[optB88-vdW//r2SCAN+rVV10] bare molybdenum(110), reaction HfCp(NMe2)3 → Hf(NMe2)3* + C5H5* (HfCp(NMe2)3 = (cyclopentadienyl)tris(dimethylamido)hafnium), 1.12 nm² periodic slab model (remark: not checked against measurements): final-state energy with products adsorbed, relative to reactants at infinite separation = -3.35 eV
[optB88-vdW//rev-vdW-DF2] C₂H₄(ads) → 2 CH₂(ads) on Ru(101̄5) (remark: not checked against measurements): surface reaction energy ΔE, each adsorbate in its own cell = 0.32 eV